DFT results

1. ligand exchange reaction [Zr(OH)₂(H₂O)₆]²⁺ + HF → [ZrF(OH)(H₂O)₆]²⁺ + H₂O in water: PBE0-D3(BJ)/SMD//B3LYP-D4 with no outer waters (remark: not checked against measurements, and ωB97M-V/SMD's mean absolute error on binding constants is 8.1 log units) logarithmic equilibrium constant log K at 25 °C 9.9